According to SevenNet-l3i5+D3(BJ) (machine-learned potential), CdAg2SiSe4 (I-42m, #121) (uniaxial strain ε = -0.5% along [001]) has a strain energy of 0.048 meV per atom and a longitudinal stress in uniaxial tension (+) or compression (−) of -0.115 GPa. According to RS-DDH, the cesium iridium selenide CsIrSe2 (P-3m1, #164) has a calculated smallest valence-to-conduction band gap at the same k-point of 2.042 eV. According to r2SCAN, intermetallic PdNi2AuSn2 (Cmmm, #65) has a lattice parameter along the a axis of 5.504 angstrom, a cell length b of 9.122 angstrom, a lattice parameter c of 4.240 angstrom, a ρ of 10.27 g/cm³, an average distance from each atom to its closest neighbor of 2.623 angstrom and an average distance d_avg from Au to the 6 nearest atoms of 2.693 angstrom. At the r2SCAN level, K2NaLiSSe (Pmm2) (+1% biaxial strain in the (100) plane) shows an atomic volume of 25.7 Å3/atom. According to SOGGA, the barium tungsten oxide Ba2WO5 (C2/c, #15) (remark: doubtful: it includes the strain energy of another functional's geometry) has a formation enthalpy of -2.67 eV atom⁻¹. At the r2SCAN level, the aluminum tantalum oxide AlTaO4 (I41/a, #88) shows a lowest Γ-point phonon frequency excluding acoustic modes (imaginary reported as negative) of 168.0 1/cm, an average ε_∞ of 4.657, an orientationally averaged refractive index in the long-wavelength limit of 2.158 and an optical anisotropy Δn (n_e − n_o) of 0.015. According to r2SCAN, Sc2GeN (P63/mmc, #194) has a basal-plane resistivity due to electron-phonon scattering at 300 K of 29.04 μΩ-cm, a ρ_ph(300 K) along c of 159.5 μΩ-cm, a dimensionless electron–phonon coupling λ_el-ph of 0.513 and an electronic mean free path at T = 300 K of 5.822 nm. According to HSE06, AlGaAsSb (Pmm2, #25) (4.5 GPa) has a calculated smallest valence-to-conduction band gap at the same k-point of 1.134 eV. According to GFN1-xTB (tight binding), Pb4SeTe3 (P4/mmm, #123) (under biaxial strain of +1.5% in the (110) plane) has a strain energy of 11.54 meV per atom and a half-trace of the in-plane stress tensor (compression negative) of 4.037 GPa. At the r2SCAN level, L12 Ir3V (uniaxial strain ε = +3% along [001]) (remark: doubtful) shows a strain energy of 15.93 meV per atom. At the PBEsol level, the yttrium hafnium nitride Y2HfN3 (I4/mmm, #139) shows an atomic volume of 13.2 Å3/atom. At the HSEsol+SOC level, intermetallic Ta5W (P2/m, #10) shows a calculated VBM–CBM gap of 0.00 eV. According to HSE06, the cadmium mercury zinc sulfide Cd2Hg2ZnS5 (I-4m2, #119) (under biaxial strain of -1.5% in the (001) plane) has a calculated smallest valence-to-conduction band gap at the same k-point of 1.464 eV, a strain energy of 1.987 meV per atom and a half-trace of the in-plane stress tensor (compression negative) of -0.876 GPa. At the r2SCAN level, Ge5Si (P21, #4) shows a formation enthalpy of 0.20 eV atom⁻¹. According to HSE06, the sodium silver chloride Na4AgCl5 (R-3m, #166) has a formation enthalpy of -1.67 eV atom⁻¹. According to r2SCAN, intermetallic Pt2Pd3 (I4/mmm, #139) (under biaxial strain of +1.5% in the (110) plane, other dimensions fixed) has a lowest Γ-point phonon frequency excluding acoustic modes (imaginary reported as negative) of 55.91 1/cm. At the PET-OMat-S (machine-learned potential) level, the copper germanide Cu7Ge (Fm-3m, #225) shows an atomic volume of 12.3 Å3/atom. At the PET-OMAD-S (machine-learned potential) level, intermetallic Ti2TaNbCu8 (C2/m, #12) (under biaxial strain of +2% in the (010) plane) shows a lowest Γ-point phonon frequency excluding acoustic modes (imaginary reported as negative) of 72.11 1/cm. At the PBEsol level, Zr2AgGa (Pmm2) shows a ρ of 7.965 g/cm³, an average distance from each atom to its closest neighbor of 2.885 angstrom, a lattice parameter along the a axis of 3.065 angstrom, a cell length b of 4.875 angstrom, a lattice parameter c of 5.023 angstrom and an average Ga-site bond length (12 nearest neighbors) of 2.982 angstrom. According to HSE06, HfTeCl2 (R3m, #160) has a ρ of 7.009 g/cm³, an average distance from each atom to its closest neighbor of 2.793 angstrom, a lattice parameter along the a axis of 4.569 angstrom, a lattice parameter c of 14.82 angstrom and an average Cl-site bond length (6 nearest neighbors) of 2.804 angstrom. At the HISS level, intermetallic TiAuIn2 (P4/mmm, #123) shows a calculated VBM–CBM gap of 0.00 eV. According to HSE06, Hf2ZrTiN4 (P3m1) (remark: doubtful: it includes the strain energy of another functional's geometry) has a formation enthalpy of -1.72 eV atom⁻¹. At the r2SCAN level, TaNbW2Mo8 (P-1) (+2.4% biaxial strain in the (100) plane, other dimensions held) shows an average distance from each atom to its closest neighbor of 2.760 angstrom, a distance from tantalum to the closest atom in its first coordination shell of 2.787 angstrom and a maximum first-shell bond length around tantalum of 2.845 angstrom. At the rSCAN level, AgInSb (P4/nmm) shows an atomic volume of 25.4 Å3/atom.